## CH3CHCH3 on Al-terminated Ni2Al3(10-11)
rev-vdW-DF2 results
d_min(C–Al), adsorbate C to surface Al: 2.04 angstrom
C–C bond distance in the adsorbate: 1.53 angstrom